When HgAs$_2$ [P4$_1$2$_1$2, #92] is calculated with hybrid DFT (HSE06), the energy of formation is 0.0 eV/atom.
When Sr2MgHgSn2 [P3m1] is calculated with r2SCAN+rVV10, the net moment is 0.0 μB/atom.
We ran DFT (r2SCAN) on BaPt$_5$In$_2$ [C2/m, #12] and found that its density is 13.69 g/cm³, its energy above competing phases is 54 meV/atom, its cohesive energy is 5.04 eV/atom and its states at Fermi level is 0.48 per eV per atom.
We ran DFT (r2SCAN) on a (0 1 0)-oriented Cs$_2$SiSb$_2$ surface [Ibam, #72] and found that its ionization energy is 2.5 eV.
When PtSc$_2$ZrO$_6$ [Cmmm, #65] is calculated with DFT (r2SCAN), the bulk modulus is 203 GPa.
When Sc2GaO4 [P21/c] is calculated with DFT (r2SCAN), the energy of formation is -3.2 eV/atom.
We ran r2SCAN+rVV10 on lanthanum oxyselenide [I4/mmm, #139] and found that its density is 6.34 g/cm³ and its cohesive energy is 6.80 eV/atom.
When the (10-17) surface of LiNbO3-type ZnSnO3 [R3c] is calculated with DFT (r2SCAN), the surface energy is 1.6 J/m2.
When B2O3 [Pbcn] is calculated with hybrid DFT (HSE06), the computed band gap is 10.6 eV. Experiment gives B2O3 (amorphous) an optical gap of 7.2 eV (UV absorption edge).
We ran DFT (PBEsol) on Li$_7$Sc$_8$Cu$_8$BeGa$_6$Al [R3m, #160] and found that its volume is 15 Å³/atom.
We ran DFT (r2SCAN) on TaMn [P4/nmm, #129] and found that its bulk modulus is 136 GPa.
When MgAl$_2$TiO$_6$ [P-3m1, #164] is calculated with DFT (r2SCAN), the volume is 11 Å³/atom.